| crystal | symmetry | method | remark | result |
|---|---|---|---|---|
| ScVBr6 | P-31m | r²SCAN | - | computed Eg 0.00 eV |
| ordered ZnS₀.₂₅Se₀.₅Te₀.₂₅ | I4̄ | DFT-LDA | - | electron band mass 0.08 mₑ |
| NiSbS₄ | P2/m | GGA-PBE | doubtful: it relaxed to a cell whose proportions differ from the given one's by over 8% | mean atomic volume 20.9 Å3/atom |
| Na2SnCAsO7 | P21/m | GGA-PBEsol | - | formation energy from the elements -1.57 eV per atom |